Gd<sub>2</sub>Ge<sub>2</sub>O<sub>7</sub> (gadolinium digermanate) [C2/m], neutral Ge vacancy, 33-atom host supercell by SCAN+rVV10 => total magnetic moment per cell 46 μB, maximum atom-resolved spin moment 6.832 μB
In<sub>2</sub>CrMnO<sub>6</sub> [P1], neutral O vacancy (site 2 of 6), 30-atom host supercell by DFT-PBEsol => total magnetic moment per cell 21 μB, maximum atom-resolved spin moment 3.495 μB
K<sub>2</sub>SrNiN<sub>6</sub>O<sub>12</sub> [Fm-3], neutral antisite Sr on the K sublattice, 44-atom host supercell by PBEsol+U => total magnetic moment per cell 4.999 μB, maximum atom-resolved spin moment 1.568 μB
ScGeSb<sub>3</sub>Te<sub>7</sub> [P3m1], neutral antisite Ge on the Te sublattice (site 2 of 7), 36-atom host supercell by r2SCAN+rVV10 (remark: doubtful) => total magnetic moment per cell 0.444 μB, maximum atom-resolved spin moment 0.048 μB
Ba<sub>2</sub>HfTe<sub>4</sub> [P2<sub>1</sub>/m], vanadium incorporated on the Hf sublattice, 1 out of 4 by r2SCAN+SOC => total magnetic moment per cell 1.012 μB, maximum atom-resolved spin moment 1.254 μB, magnitude of the largest atomic orbital magnetic moment 0.031 μB
Cs<sub>2</sub>CdNiF<sub>6</sub> [Fm-3m], neutral Cs vacancy, 30-atom host supercell by DFT-HSE06 (remark: not the ground state) => total magnetic moment per cell 7 μB, maximum atom-resolved spin moment 2.097 μB
YSc4In3N8 [P2/m], neutral In vacancy (site 2 of 2), 32-atom cell by DFT-HSE06 (remark: doubtful) => total magnetic moment per cell 3 μB
RbCdCrCl<sub>6</sub> [P312], Mn incorporated on the Cr sublattice, 1 out of 6 by DFT-PBEsol => total magnetic moment per cell 19 μB, maximum atom-resolved spin moment 3.567 μB